Ag2ZnIn (space group P4mm) | DFT-r2SCAN | number of 4d electrons per silver atom in filled states 9.8 | Ag 4d-band center vs. EF (occupied states) -5.19 eV | number of 3d electrons per zinc atom in filled states 10 | Zn 3d-band center vs. EF (occupied states) -7.68 eV | number of 5s electrons per indium atom in filled states 1.4 | In 5s-band center vs. EF (occupied states) -5.51 eV